Computed values

* +0%-strained AlN/GaN heterojunction with a 14 ML barrier, a top contact of NbN and In incorporated in channel plane 2: PBEsol (remark: planes in order from the GaN) sheet carrier density 39.6 10¹²/cm², avg. barrier height 1.57 eV, minimum nitride-plane buckling Δz_min 0.55 angstrom, electron gas depth 3.48 angstrom, subband splitting ΔE 0.880 eV
* Gd2Ni4GaP3 (space group P4mm), (001) surface: RPBE adsorption energy of CH3 calculated with the RPBE functional 0.38 eV, adsorption energy of atomic carbon at the GGA-RPBE level 2.41 eV, C adsorption energy minus CH3 adsorption energy (RPBE) 2.02 eV
* Na8(O2)(PO4)2 (space group C2/m): r2SCAN volumetric mass density 2.63 g/cm3, signed distance to the hull of all other phases (positive above) 48 meV/atom, cohesion energy 4.28 eV per atom
* beryllium-doped c-BN grown at 1700 °C (anion share 1) with a doping level of 10^18.7 cm⁻³: r²SCAN (remark: an upper limit) log10 of the compensating charge concentration in cm⁻³ 12